Within PBE0-D3(BJ)//ωB97X-D3(BJ), gaseous AlBr2 (name: aluminium dibromide) is found to have an AIE of 7.66 eV. Within ωB97M-V//ωB97X-D3(BJ), gaseous AsCl2(NEtMe) (name: dichloro(ethylmethylamino)arsine) (remark: not checked against measurements; the ion is at best metastable) is found to have an AIE of 8.32 eV. Within ωB97M-V//ωB97X-D3(BJ), gaseous Mo(tBu)Cl4 (name: (tert-butyl)tetrachloromolybdenum) (remark: not checked against measurements) is found to have a first adiabatic ionization energy (cation fragmented but still loosely held together) of 6.83 eV. Within CCSD(T)//ωB97X-D3(BJ), gaseous CHFBr (name: bromofluoromethyl radical) is found to have an AIE of 8.30 eV.